| Formula | Space group | Case | Functional | Remark | Energy of formation [eV] | observed |
|---|---|---|---|---|---|---|
| ordered GaTe$_{0.5}$Se$_{0.5}$ | - | neutral Ga vacancy defect (Vac$_{Ga}$) (next to 1 Ga and 3 Se) in a sheet, pure-element reservoirs, 64-atom supercell | PBE+D3 | doubtful: it includes the strain energy of another functional's geometry | 2.35 | - |
| SiO$_{2}$ | No. 182 | neutral O vacancy defect (Vac$_{O}$) (site 2 of 2), 36-atom simulation cell, Si-rich chemical potentials | TPSS | doubtful: it includes the strain energy of another functional's geometry | 0.93 | - |
| BN | No. 187 | neutral N vacancy defect (Vac$_{N}$) (site 1 of 2), (0001) biaxial strain ε = -3%, 36-atom cell, B-rich limit | rev-vdW-DF2 | - | 4.30 | - |
| TiVO4 | Cmmm | neutral Ti vacancy, 24-atom cell, from the pure elements | DFT (PBE) | doubtful: it includes the strain energy of another functional's geometry | 7.56 | - |
| Ca$_{2}$Pt$_{3}$O$_{8}$ | No. 166 | neutral interstitial Cu atom (Cu$_{i}$), pure-element reservoirs, 26-atom supercell | DFT (PBEsol) | doubtful: it includes the strain energy of another functional's geometry | 1.70 | - |
| ordered AlP$_{0.5}$As$_{0.5}$ | No. 160 | neutral As interstitial (As$_{i}$), pure-element reservoirs, 52-atom supercell | DFT (PBEsol) | doubtful: it includes the strain energy of another functional's geometry | 3.33 | - |
| ZrSSe | No. 156 | neutral S vacancy defect (Vac$_{S}$) (site 1 of 3), pure-element reservoirs, 36-atom supercell | MACE-MPA-0 (machine-learned potential) | doubtful: it includes the strain energy of another functional's geometry | 2.72 | - |
| YNiAl | P-62m | neutral Al-on-Ni antisite (9-fold site), 27-atom cell, from the pure elements | DFT (r2SCAN) | doubtful: it includes the strain energy of another functional's geometry | 0.41 | - |
| B$_{2}$CSe | No. 160 | neutral B vacancy defect (Vac$_{B}$) (3-fold site), pure-element reservoirs, 28-atom supercell | PET-OMat-S (machine-learned potential) | - | 2.87 | - |
| WO$_{3}$ | No. 129 | neutral O vacancy defect (Vac$_{O}$) (next to 1 W), 32-atom simulation cell, O-rich chemical potentials | RPBE | doubtful: it includes the strain energy of another functional's geometry | 3.21 | - |
| ordered Sn$_{0.5}$Ge$_{0.5}$ | No. 186 | neutral Sn on the Ge site (Sn$_{Ge}$), 36-atom simulation cell, Ge-rich chemical potentials | vdW-DF-cx | doubtful: it includes the strain energy of another functional's geometry | 0.15 | - |
| TiMoS$_{3}$Te | No. 156 | neutral S vacancy defect (Vac$_{S}$) (site 2 of 3), pure-element reservoirs, 24-atom supercell | DFT (r2SCAN) | doubtful: it includes the strain energy of another functional's geometry | 1.30 | - |
| ordered Ge$_{1.5}$Si$_{1.5}$N$_{4}$ | No. 174 | neutral interstitial O atom (O$_{i}$), pure-element reservoirs, 28-atom supercell | DFT (PBEsol) | - | 1.12 | - |
| ZrTiSe$_{2}$Te$_{2}$ | No. 10 | neutral Zr vacancy defect (Vac$_{Zr}$), -0.8% biaxial strain in the (001) plane of the ordered structure, 24-atom supercell, referenced to the pure elements | PBE+D3(BJ) | - | 4.70 | - |
| ilmenite TiFeO$_{3}$ | - | neutral Fe vacancy defect (Vac$_{Fe}$), pure-element reservoirs, 40-atom supercell | DFT (PBEsol) | - | 0.29 | - |
| InGaTe2 | P-6m2 | neutral Te vacancy (next to 3 Ga), 32-atom cell, from the pure elements | PET-OMat-S+D3(BJ) (machine-learned potential) | - | 2.20 | - |
| Ba$_{3}$CaF$_{4}$Cl$_{4}$ | No. 107 | neutral Ba vacancy defect (Vac$_{Ba}$) (site 1 of 2), pure-element reservoirs, 24-atom supercell | PET-OMat-S (machine-learned potential) | - | 8.75 | - |
| ordered Hf$_{0.6}$Zr$_{0.4}$N | No. 166 | neutral Zr vacancy defect (Vac$_{Zr}$), pure-element reservoirs, 30-atom supercell | PET-OMat-S (machine-learned potential) | - | 2.63 | - |
| normal spinel MgGa$_{2}$O$_{4}$ | - | neutral interstitial H atom (H$_{i}$), pure-element reservoirs, 28-atom supercell | DFT (PBE) | doubtful: it includes the strain energy of another functional's geometry | 3.38 | - |
| φ-AgIn$_{2}$ | - | neutral interstitial N atom (N$_{i}$), 24-atom simulation cell, Ag-rich chemical potentials | DFT (r2SCAN) | doubtful: it includes the strain energy of another functional's geometry | 1.27 | - |
| Cu | - | neutral vacancy (Vac$_{Cu}$), pure-element reservoirs, 27-atom supercell | EAM (force field) | - | 1.30 | Cu (fcc, Fm-3m): vacancy formation energy 1.27 eV (monovacancy, quenching) |
| LiAlCo$_{4}$Se$_{8}$ | No. 216 | neutral Se vacancy defect (Vac$_{Se}$) (next to 1 Al and 3 Co), pure-element reservoirs, 28-atom supercell | DFT (PBEsol) | - | 2.83 | - |
| rock-salt ScN | Fm-3m | neutral Sc vacancy, 32-atom cell, N-rich | DFT (PBEsol) | doubtful: it includes the strain energy of another functional's geometry | 5.48 | - |
| ordered SnS$_{1.25}$Se$_{0.75}$ | No. 6 | neutral Se on the Sn site (Se$_{Sn}$) (site 3 of 4), pure-element reservoirs, 24-atom supercell | SevenNet-l3i5 (machine-learned potential) | doubtful: it includes the strain energy of another functional's geometry | 2.20 | - |
| BaSb$_{2}$O$_{6}$ | No. 162 | neutral interstitial H atom (H$_{i}$), pure-element reservoirs, 27-atom supercell | DFT (PBE) | doubtful: it includes the strain energy of another functional's geometry | 1.28 | - |
| C15 CaPd$_{2}$ | - | neutral Pd vacancy defect (Vac$_{Pd}$), 24-atom simulation cell, Pd-rich chemical potentials | SevenNet-l3i5 (machine-learned potential) | - | 1.55 | - |
| TaMoS3Se | P3m1 | neutral Mo-on-Ta antisite, 24-atom cell, from the pure elements | vdW-DF-C09 | doubtful: it includes the strain energy of another functional's geometry | 0.48 | - |
| 2H-AlP | - | neutral P vacancy defect (Vac$_{P}$), 36-atom simulation cell, Al-rich chemical potentials | DFT (LDA) | doubtful: it includes the strain energy of another functional's geometry | 3.06 | - |
| ordered W$_{0.5}$Mo$_{0.5}$S$_{2}$ | No. 187 | neutral S vacancy defect (Vac$_{S}$) (next to 3 Mo), 24-atom supercell at +2.25% equibiaxial strain parallel to (0001), pure elements as reservoirs | DFT (r2SCAN) | doubtful: it includes the strain energy of another functional's geometry | 3.22 | - |
| PdTe | No. 84 | neutral Te on the Pd site (Te$_{Pd}$) (site 2 of 3), 32-atom simulation cell, Te-rich chemical potentials | DFT (PBEsol) | - | 0.37 | - |
| GaAlO$_{3}$ | No. 148 | neutral Ga vacancy defect (Vac$_{Ga}$), pure-element reservoirs, 40-atom supercell | MACE-MPA-0 (machine-learned potential) | - | 8.85 | - |
| wurtzite LiBr | P63mc | neutral Br interstitial, 36-atom cell, Li-rich | r2SCAN+rVV10 | doubtful: it includes the strain energy of another functional's geometry | 4.98 | - |